Within HSE06 + one-dimensional multiphonon theory, a N–Sn defect pair (N_O–Sn_Ga) in IGZO in P2/m, monoclinic (ordered cations, at the O site with nearest neighbours 2 Ga + 2 Zn (d_avg = 2.03 Å), spin moment 1 μB in the +3 charge state and 0 μB in the +2 charge state) (remark: one charge is never the lowest (negative U); the pair isn't bound at some charges; the repulsion is overstated; such values missed their lab check badly, and real capture can be far faster) is found to have a direct multiphonon capture cross-section at 300 K (hole capture at charge +2) of 2.1e-22 cm², a direct multiphonon capture cross-section at 450 K (hole capture at charge +2) of 3.1e-21 cm², a direct multiphonon capture coefficient at 300 K (hole capture at charge +2) of 1.7e-15 cm³/s and an activation energy of the capture cross-section near 300 K (hole capture at charge +2) of 0.19 eV.
the reaction ScCp2Cl(g) + 19/4 [AlH(CH3)2]2(g) → Al3Sc(s) + 2 AlCp(g) + 7/2 Al(CH3)3(g) + AlCl(g) + 1/2 H2(g) + 17/2 CH4(g) was studied in CCSD(T) with measured sublimation enthalpies and rev-vdW-DF2's formation energy of the solid, where its reaction enthalpy at 298 K equals 2.67 eV.
Within r2SCAN with HSE06 band edges, a Pd substitutional on Pb (Pd_Pb) in tetragonal lead titanate in P4mm, tetragonal (atoms exchanged with reservoirs of the pure elements) (remark: not checked against measurements) is found to have a formation energy with Fermi level in mid gap of 2.51 eV and a most stable charge with Fermi level in mid gap of 0.00 e.
Within ωB97M-V//ωB97X-D3(BJ), the reactant complex of the gas-phase abstraction Ru(cymene)(tmm) + F → Ru(cyclo[C(C(CH3)2)CHCHC(CH3)CHCH])(tmm) + HF (doublet; cymene: p-cymene, tmm: trimethylenemethane) (remark: not checked against measurements) is found to have an enthalpy at 298 K relative to the separated reactants of -218.3 kJ/mol.
Within G0W0@ωB97X-D3(BJ)//ωB97X-D3(BJ), gaseous Ru(CO)3(N2) (name: tricarbonyl(dinitrogen)ruthenium) (remark: not checked against measurements) is found to have a binding energy of occupied level 13 (counted from the highest, with levels of like energy grouped) of 34.6 eV and a binding energy of occupied level 14 (counted from the highest, with levels of like energy grouped) of 35.5 eV.
Zn in place of one Ti atom 2.8 Å below the Si/Ti-terminated C54-TiSi2(131) surface (axes a < b < c) was studied in rev-vdW-DF2, where its height of Zn above the clean surface's top atoms equals -2.90 Å, its displacement of Zn from the lattice site equals 0.08 Å, its distance from Zn to the nearest Si equals 2.58 Å, its distance from Zn to the nearest Ti equals 3.14 Å, its Bader charge of Zn equals 0.17 e and its largest displacement of a host atom equals 0.45 Å.
The etch step *OH + *OH → *O + H2O(g) (H2O forming from OH and a neighbouring OH; once the site has reacted with 2 HF) on clean amorphous Al2O3 surface (at a site with one O that starts bonded to H at 0.97, Al at 1.86 and Al at 1.87 Å, whose 0.97 Å bond breaks, 1.11 nm² cell) was studied in RPBE//r2SCAN+rVV10 (remark: not checked against measurements; one patch of a glass that a learned potential made; the initial surface may have a lower form), where its activation barrier equals 1.31 eV and its reverse barrier (from the adsorbed products) equals 0.08 eV.
An Al–Al defect pair (Al_Hf–Al_Hf) in polar orthorhombic hafnium oxide in Pca21, orthorhombic (charge -1, spin 1/2, about C1 symmetry, nucleus: Hf with 7 O at 2.05 to 2.33 Å, 3.48 Å from the atom with the most spin) was studied in PBEsol on HSE06 geometries (remark: this charge is never the stable one; the electron may be partly the host's own), where its net spin on the atom (in its Voronoi cell) equals 0.000 electrons.
Within r2SCAN ΔSCF on r2SCAN+rVV10 geometries, a surface Zr atom (bonded to 6 O, and to F of the adsorbate; 1.6 Å below the adsorbate-free surface's top heavy atom; one of 2 alike) beside intact adsorbed HfF4 on hydroxylated monoclinic ZrO2(-111), with 4.5 bridging OH per nm² (coverage 0.75 per nm²) (remark: its lab check passed, but had no case like this; a bond of the surface opens; less sure for a transition metal in a compound) is found to have a core-level Zr 3d5/2 binding-energy shift (relative to the substrate's own line) of 0.09 eV, an initial-state part of the Zr 3d5/2 shift (relative to the substrate's own line) of -0.05 eV and a final-state (screening) part of the Zr 3d5/2 shift (relative to the substrate's own line) of 0.14 eV.
Within r2SCAN, a vanadium substitutional on Ga in corundum-type gallium oxide is found to have a Bader charge of the V atom (defect charge +2) of 2.37 e, a Bader charge of the V atom (defect charge +1) of 2.20 e and a Bader charge of the V atom (defect charge 0) of 1.94 e.
Within HSE06, a complex of a Mg substitutional on Si and a vanadium substitutional on Si in 4H-silicon carbide (ground-state structure at each charge state q) (remark: its two charges lie on unlike sites or axes; not checked against measurements) is found to have a transition level above the valence band top at a hydrostatic volume change of -1.5% (0/-1) of 0.795 eV, a transition level above the valence band top at a hydrostatic volume change of +1.5% (0/-1) of 0.788 eV, a transition level above the valence band top at -2% biaxial strain in the (001) plane (0/-1) of 0.818 eV, a transition level above the valence band top at +2% biaxial strain in the (001) plane (0/-1) of 0.617 eV, a transition level above the valence band top at -1% strain under uniaxial stress along [100] in the most favourable orientation (0/-1) of 0.776 eV and a transition level above the valence band top at +1% strain under uniaxial stress along [100] in the most favourable orientation (0/-1) of 0.788 eV.
Within HSE06, a Cu substitutional on Ga (Cu_Ga) in wurtzite gallium nitride (charge state 0, 2 unpaired spins) (remark: its small supercell probably lowers the symmetry; rough, as its electronic state depends on the k-points) is found to have a distance from Cu to N (the nearest N) of 1.95 Å, a stretching force constant between Cu and N (the nearest N) of 6.7 eV/Å², a distance from Cu to N (the 2nd nearest N) of 1.98 Å, a stretching force constant between Cu and N (the 2nd nearest N) of 5.3 eV/Å², a distance from Cu to N (the 3rd nearest N) of 2.00 Å and a stretching force constant between Cu and N (the 3rd nearest N) of 3.0 eV/Å².
Within HSE06, an interstitial Na atom (Na_i) in ordered GeSe0.25S0.75 in P-1, triclinic (atomically ordered alloy, each species in equilibrium with its pure elemental phase) (remark: a lower state may be missing; not checked against measurements) is found to have a formation energy with Fermi level in mid gap of 0.15 eV, a most stable charge with Fermi level in mid gap of 1 e and a formation energy with Fermi level at valence band top (charge +1) of -0.67 eV.
plasma-free ALD of W onto W(110) from (η5-C5H5)2WH2 and CH3OH, dosed in that order (doses: 10 Pa for 2 s then 100 Pa for 10 s, with 5 s purges) was studied in a mean-field microkinetic model on optB88-vdW//rev-vdW-DF2 (worse than guessing on published processes) (remark: this model missed its lab check; the precursor already loosens a ligand as it lands; the model has no sink for the precursor's carbon, so any that stays limits growth; no growth of W, with solid C favoured; that may be false, as this functional puts deposition too far uphill), where its net W growth per cycle (100 °C) equals 0.00 atoms/nm², its net W growth per cycle (200 °C) equals 0.00 atoms/nm², its net W growth per cycle (300 °C) equals 0.00 atoms/nm² and its net W growth per cycle (400 °C) equals 0.00 atoms/nm².
an Al vacancy near the interface of SiO2 on the polar faces of Al0.25Ga0.75N (0.6 Å into the Al0.25Ga0.75N from interface 1, the metal face, (0001), of Al0.25Ga0.75N against SiO2, at a site bonded to 3 N + 1 O) was studied in TASK (remark: one site in one model; the same calculation in HSE06 missed its lab check), where its effective correlation energy U (charge -2) equals 0.83 eV.
a single Pd adatom at an A step (with a square microfacet) of Os(0001) was studied in PBEsol, where its energy at the step's foot relative to the terrace equals -1.170 eV.